First-principles data

compound	symmetry	method	crystallographic density Dx [g/cm^3]	atomisation energy per atom [eV per atom]
SrCuGaP2	P2_1/c	r2SCAN	4.88	3.80